First-principles data

Within r2SCAN+D3(BJ), Cl substituting for Se (site 6 of 7) in Ta2W2Se7Te [P1] (1 in 14) is found to have a lattice constant a of 3.392 Å, a b lattice parameter of 5.868 Å, a lattice parameter c of 13.56 Å, a ⟨d⟩ from the doped site to its 3 NNs of 2.535 Å and a relative variation of the volume per atom of -0.896 %.